First-principles data

## W2SSe3 in P3m1, -1.5% uniaxial strain along [1-100], other dimensions held
PBE+D3(BJ) results
nearest-neighbor distance averaged over all atoms: 2.484 Å
minimum first-shell distance around S: 2.407 Å
distance from sulfur to the furthest atom in its first coordination sphere: 2.417 Å

## Ba₂ZrSnO₆ in I4/m, fixed Sr₂ZrSnO₆ cell
DFT (PBEsol) results
nearest-neighbor distance averaged over all atoms: 2.179 Å
average distance from the Ba site to its 8 nearest neighbors: 2.811 Å

## TiS2 in P-3m1, on the lattice of ZrS2
PBE+D3(BJ) results
nearest-neighbor distance averaged over all atoms: 2.480 Å
average distance from the Ti site to its 6 nearest neighbors: 2.480 Å

## CaNi₂P₂ in I4/mmm, +3.6% strain along [001], no Poisson relaxation
DFT (PBEsol) results
nearest-neighbor distance averaged over all atoms: 2.415 Å
minimum first-shell distance around Ca: 2.983 Å
distance from calcium to the furthest atom in its first coordination sphere: 3.079 Å

## Sr₂MgIrO₆ in Fm3̄m, -3.6% (001) biaxial strain, out-of-plane dimension fixed
DFT (PBE) results
remark: not the ground state
nearest-neighbor distance averaged over all atoms: 2.070 Å
minimum first-shell distance around Ir: 1.894 Å
distance from iridium to the furthest atom in its first coordination sphere: 1.935 Å

## Si2GeSn in Pmm2, +4.5% shear strain between [100] and [001]
DFT (PBEsol) results
nearest-neighbor distance averaged over all atoms: 2.436 Å
minimum first-shell distance around Ge: 2.431 Å
distance from germanium to the furthest atom in its first coordination sphere: 2.619 Å

## calcium telluride in Fm3̄m, fixed PbTe cell
DFT (PBE) results
nearest-neighbor distance averaged over all atoms: 3.277 Å
average distance from the Ca site to its 6 nearest neighbors: 3.277 Å

## SnHgSeTe, free-standing 2D crystal, biaxially strained in plane by +2.25%
DFT (PBEsol) results
nearest-neighbor distance averaged over all atoms: 2.776 Å
thickness excluding van der Waals radii: 4.850 Å
minimum first-shell distance around Te: 2.730 Å
distance from tellurium to the furthest atom in its first coordination sphere: 2.730 Å

## HfTi₇Si₈ in Fmmm, +3% (100) biaxial strain, out-of-plane dimension fixed
DFT (r2SCAN) results
nearest-neighbor distance averaged over all atoms: 2.660 Å
minimum first-shell distance around Ti: 2.625 Å
distance from titanium to the furthest atom in its first coordination sphere: 2.990 Å

## indium monosulfide in Pnnm, shear strain of +4.5% between the [100] and [001] directions
DFT (r2SCAN) results
nearest-neighbor distance averaged over all atoms: 2.526 Å
minimum first-shell distance around In: 2.526 Å
distance from indium to the furthest atom in its first coordination sphere: 2.799 Å

## AgAu₂Sn in F4̄3m, fixed AgPd₂Sn cell
DFT (PBE) results
nearest-neighbor distance averaged over all atoms: 2.823 Å
average distance from the Au site to its 8 nearest neighbors: 2.823 Å

## ZrTiSn₂Te₈, free-standing 2D crystal
DFT (PBEsol) results
nearest-neighbor distance averaged over all atoms: 2.807 Å
thickness excluding van der Waals radii: 3.592 Å
unit-cell parameter a: 6.808 Å
lattice parameter b: 7.974 Å
average distance from the Te site to its 3 nearest neighbors: 2.888 Å

## HfZrO4 in Cmmm, -3% biaxial strain in the (001) plane, other dimensions held
DFT (PBEsol) results
nearest-neighbor distance averaged over all atoms: 2.028 Å
minimum first-shell distance around O: 2.016 Å
distance from oxygen to the furthest atom in its first coordination sphere: 2.066 Å

## Sb₄SSe₂Te₃ in Cm, +2% (001) biaxial strain, out-of-plane dimension fixed
PBE+D3(BJ) results
nearest-neighbor distance averaged over all atoms: 2.911 Å
minimum first-shell distance around Se: 2.783 Å
distance from selenium to the furthest atom in its first coordination sphere: 3.018 Å

## quartz (silicon dioxide) in P3₁21, +2.4% (0001) biaxial strain, out-of-plane dimension fixed
DFT (PBEsol) results
nearest-neighbor distance averaged over all atoms: 1.622 Å
minimum first-shell distance around O: 1.622 Å
distance from oxygen to the furthest atom in its first coordination sphere: 1.624 Å

## cadmium(II) oxide, free-standing 2D crystal
DFT (PBE) results
nearest-neighbor distance averaged over all atoms: 2.285 Å
thickness excluding van der Waals radii: 2.474 Å
unit-cell parameter a: 3.232 Å
average distance from the Cd site to its 4 nearest neighbors: 2.286 Å

## YCu in Pm3̄m, fixed YRh cell
DFT (PBEsol) results
nearest-neighbor distance averaged over all atoms: 2.929 Å
average distance from the Cu site to its 8 nearest neighbors: 2.929 Å

## magnesium silicon nitride in P3m1, +1.5% (0001) biaxial strain, out-of-plane dimension fixed
DFT (PBE) results
nearest-neighbor distance averaged over all atoms: 1.806 Å
minimum first-shell distance around Si: 1.652 Å
distance from silicon to the furthest atom in its first coordination sphere: 1.652 Å

## ZrSi3O8 in Cmmm, on the lattice of GeSi3O8
DFT (PBEsol) results
nearest-neighbor distance averaged over all atoms: 1.769 Å
average distance from the Zr site to its 6 nearest neighbors: 1.974 Å

## TiPdGe2 in Pmn21, +3.38% shear strain between [001] and [100]
DFT (PBEsol) results
nearest-neighbor distance averaged over all atoms: 2.555 Å
minimum first-shell distance around Ti: 2.599 Å
distance from titanium to the furthest atom in its first coordination sphere: 2.694 Å

## EuPdNiAs₂ in P4/nmm, fixed EuPdPtAs₂ cell
DFT (PBE) results
nearest-neighbor distance averaged over all atoms: 2.686 Å
average distance from the Ni site to its 4 nearest neighbors: 2.500 Å

## SnCdSeTe in R3m, fixed SnGeSeTe cell
rVV10 results
nearest-neighbor distance averaged over all atoms: 2.980 Å
average distance from the Cd site to its 6 nearest neighbors: 3.023 Å

## SnWO₅ in Pm, +1.5% (001) biaxial strain, out-of-plane dimension fixed
DFT (PBEsol) results
nearest-neighbor distance averaged over all atoms: 1.906 Å
minimum first-shell distance around Sn: 1.963 Å
distance from tin to the furthest atom in its first coordination sphere: 2.192 Å

## Hf₂Zr₃N₅ in C2/m, shear strain of +4.5% between the [001] and [010] directions
DFT (PBEsol) results
nearest-neighbor distance averaged over all atoms: 2.211 Å
minimum first-shell distance around N: 2.188 Å
distance from nitrogen to the furthest atom in its first coordination sphere: 2.341 Å

## Mn₂CoO₃ in Immm, -2.4% (001) biaxial strain, out-of-plane dimension fixed
DFT (PBEsol) results
nearest-neighbor distance averaged over all atoms: 2.082 Å
minimum first-shell distance around Mn: 2.070 Å
distance from manganese to the furthest atom in its first coordination sphere: 2.106 Å

## ZrTaC₂ in R3̄m, shear strain of +1.2% between the [0001] and [11̄00] directions
DFT (PBE) results
nearest-neighbor distance averaged over all atoms: 2.259 Å
minimum first-shell distance around Zr: 2.317 Å
distance from zirconium to the furthest atom in its first coordination sphere: 2.338 Å

## Fe3Ni2 in C2/m, +2.4% biaxial strain in the (100) plane, other dimensions held
DFT (PBEsol) results
nearest-neighbor distance averaged over all atoms: 2.406 Å
minimum first-shell distance around Ni: 2.378 Å
distance from nickel to the furthest atom in its first coordination sphere: 2.954 Å

## Y₃In₄N₇ in C2/m, fixed Y₃Sc₄N₇ cell
DFT (r2SCAN) results
nearest-neighbor distance averaged over all atoms: 2.313 Å
average distance from the In site to its 6 nearest neighbors: 2.332 Å

## SnPbSi₁₄ in P4̄2m, fixed SnGeSi₁₄ cell
DFT (LDA) results
nearest-neighbor distance averaged over all atoms: 2.354 Å
average distance from the Pb site to its 4 nearest neighbors: 2.525 Å

## molybdenum diselenide, free-standing 2D crystal, biaxially strained in plane by -0.5%
DFT (PBEsol) results
nearest-neighbor distance averaged over all atoms: 2.512 Å
thickness excluding van der Waals radii: 3.341 Å
minimum first-shell distance around Se: 2.512 Å
distance from selenium to the furthest atom in its first coordination sphere: 2.512 Å

## Be₂InN₂Cl in P6̄m2, fixed Be₂YN₂Cl cell
DFT (PBE) results
nearest-neighbor distance averaged over all atoms: 2.009 Å
average distance from the In site to its 6 nearest neighbors: 2.387 Å

## Pt₂GeSi in P2₁, fixed Ni₂GeSi cell
DFT (PBE) results
nearest-neighbor distance averaged over all atoms: 2.376 Å
d_avg (Pt site to first-shell neighbours): 2.615 Å